Computed values

At the LDA level, W₃Cr [Fm-3m] (remark: without LO-TO splitting) shows a highest zone-center phonon of 251 cm-1. According to rVV10, InGaSTe [P-3m1] (remark: without LO-TO splitting) has a highest zone-center phonon of 247 cm-1. At the GGA-PBEsol level, BaIr2Sn2 [P4/nmm] (remark: without LO-TO splitting) shows a highest zone-center phonon of 191 cm-1. At the PET-OMat-S (machine-learned potential) level, Ti3Ir [Immm] (remark: without LO-TO splitting) shows a highest zone-center phonon of 291 cm-1. At the GGA-PBEsol level, Au₂GeBi₂ [P-1] (remark: without LO-TO splitting) shows a highest zone-center phonon of 169 cm-1. According to Stillinger-Weber (force field), Cd₄HgS₃Se₂ [R3m] (remark: without LO-TO splitting) has a highest zone-center phonon of 366 cm-1. According to PET-MAD-S 1.6 (machine-learned potential), Sc3PdGa2 [P4/mmm] (remark: without LO-TO splitting) has a highest zone-center phonon of 226 cm-1. At the GGA-PBEsol level, BaPtPdIn₂ [P4/nmm] (remark: without LO-TO splitting) shows a highest zone-center phonon of 173 cm-1. According to Stillinger-Weber (force field), Cd₅S₂Se₂Te [Cm] (remark: without LO-TO splitting) has a highest zone-center phonon of 361 cm-1. According to SevenNet-0 (machine-learned potential), CaNiSi₂ [P6₃/mmc] (remark: without LO-TO splitting) has a highest zone-center phonon of 319 cm-1. At the GGA-PBEsol level, NbNiSi [P4/nmm] (remark: without LO-TO splitting) shows a highest zone-center phonon of 410 cm-1. According to PET-OMat-S (machine-learned potential), WCo₃Al₂ [P4/mmm] (remark: without LO-TO splitting) has a highest zone-center phonon of 377 cm-1.